{"formula": "orthorhombic Ag1 I3 O8", "sg": "No. 30", "case": "self-localized electron", "xc": "r2SCAN meta-GGA", "self-trapping energy E_ST [eV]": 1.18, "depth of the level below the bottom of the conduction band [eV]": 2.59, "lattice deformation energy [eV]": 1.41, "activation energy for hopping [eV]": 0.72}
{"formula": "tetragonal ordered HgTe0.5S0.5", "sg": "No. 115", "case": "(100)-oriented surface, terminated by half a layer of HgTe over HgS", "xc": "r2SCAN+rVV10", "isotropic part of the surface stress tensor (positive for tension) [N/m]": 0.1}
{"formula": "CaSb10O10S6", "sg": "C2/c", "case": "O on S's site, site 8f at 0.17 0.07 0.31", "xc": "HSE06 hybrid DFT", "remark": "The perfect crystal gains by a distortion that a defect or a carrier set off in another calculation, so it is probably unstable at 0 K, and these numbers are for the undistorted form", "(+/0) CTL above the VBM [eV]": 0.24, "(+/0) CTL below the CBM [eV]": 2.27}
{"formula": "orthorhombic Bi1 Mg5 Y6", "sg": "No. 71", "case": "(011)-oriented surface, terminated by Y over Mg, Y, Mg, Y and Mg", "xc": "r2SCAN meta-GGA", "work function Φ [eV]": 3.03}
{"formula": "enargite-type Cu3PS4", "case": "point defect Cl_S, 4b lattice site, (x, y, z) = (0.24, 0.67, 0.62), growth limit where this defect forms most easily", "xc": "r2SCAN with HSE06 band edges", "remark": "further charges may be stable", "E_form (E_F at midgap) [eV]": 1.09}
{"formula": "tetragonal NaBH4", "sg": "No. 137", "case": "point defect Cu_i", "xc": "HSE06 hybrid DFT", "remark": "further charges may be stable", "(3+/2+) CTL above the VBM [eV]": 0.87, "(3+/2+) CTL below the CBM [eV]": 6.75, "(2+/+) CTL above the VBM [eV]": 0.87, "(2+/+) CTL below the CBM [eV]": 6.74, "(+/−) CTL above the VBM [eV]": 6.10, "(+/−) CTL below the CBM [eV]": 1.52}
{"formula": "orpiment (As2S3)", "case": "point defect N_S, Wyckoff position 4e at (0.39, 0.62, 0.9)", "xc": "HSE06 hybrid DFT", "(+/0) CTL above the VBM [eV]": 0.69, "(+/0) CTL below the CBM [eV]": 2.03, "(0/−) CTL above the VBM [eV]": 0.84, "(0/−) CTL below the CBM [eV]": 1.88}
{"formula": "rhombohedral O6 Y3 Zr1", "sg": "No. 148", "xc": "r2SCAN meta-GGA", "volume [A^3/atom]": 14.5}
{"formula": "baddeleyite (ZrO2)", "case": "point defect Mg_i", "xc": "HSE06 hybrid DFT", "remark": "further charges may be stable", "(2+/+) CTL above the VBM [eV]": 4.72, "(2+/+) CTL below the CBM [eV]": 0.53, "(+/0) CTL above the VBM [eV]": 5.04, "(+/0) CTL below the CBM [eV]": 0.21}
{"formula": "LaPt2Zn3", "sg": "P6/mmm", "case": "(10-10) surface, ending in Pt over 2 Zn", "xc": "r2SCAN meta-GGA", "work function Φ [eV]": 4.63}
{"formula": "Ti3Si", "sg": "P42/n", "case": "(001) surface, ending in Si (out of TiSi) over Ti (out of TiSi) and Ti", "xc": "r2SCAN meta-GGA", "shift of the outer Si atoms toward the vacuum, relative to the slab midplane [Å]": -0.01}
{"formula": "orthorhombic Cu1 Rb2 Se4 Ta1", "sg": "No. 70", "case": "point defect Cu_Ta", "xc": "r2SCAN+rVV10 with HSE06 band edges", "(+/0) CTL above the VBM [eV]": 0.47, "(+/0) CTL below the CBM [eV]": 2.44, "(−/2−) CTL above the VBM [eV]": 2.12, "(−/2−) CTL below the CBM [eV]": 0.79}